Computed values

crystal	symmetry	method	result
monoclinic NpTh₂Na₃N₆	C2/m	DFT-r2SCAN	formation energy relative to the convex hull 36 meV per atom
BiW4O12	Fmmm	r²SCAN+U	formation energy relative to the convex hull 81 meV per atom; N(E_F) 0.11 per eV per atom; unrenormalized Sommerfeld coefficient γ_0 4.2 mJ/(mol K²); theoretical density 8.34 g cm⁻³; N(E_F) with SOC 0.10 per eV per atom
tetragonal Sc₂La₂Si₂N	I4/mmm	DFT-r2SCAN	formation energy relative to the convex hull 0.0 meV per atom; cohesive energy (E_coh) 5.51 eV per atom; N(E_F) 0.30 per eV per atom; unrenormalized Sommerfeld coefficient γ_0 4.97 mJ/(mol K²)
tetragonal Sr₅Si₂P	I4/mcm	DFT-r2SCAN	formation energy relative to the convex hull 28 meV per atom; cohesive energy (E_coh) 3.41 eV per atom